DFT results

When ScSbSeTe2 (space group P21/m) is calculated with r2SCAN+D3(BJ), the volume is 30.2 Å³ per atom. We ran AM05 on TiZrO4 (space group I-4m2) ((001)-plane biaxial strain: +1.5%) and found that its volume is 13.0 Å³ per atom. When AlSc4N5 (space group Immm) is calculated with MACE-MPA-0 (machine-learned potential), the volume is 10.9 Å³ per atom. We ran SevenNet-l3i5+D3(BJ) (machine-learned potential) on Zr3HfS8 (space group P-42m) (pressure: 6 GPa) and found that its volume is 19.4 Å³ per atom.